DFT results

| Compound | Space group | Theory | Result |
|---|---|---|---|
| Fe$_{6}$NiRh$_{5}$ | Immm | r2SCAN | ΔE$_{f}$ -0.2 eV per atom |
| C$_{8}$H$_{10}$Ag$_{2}$N$_{6}$O$_{4}$S | C2/c | HSE06 | calculated energy gap 3.6 eV |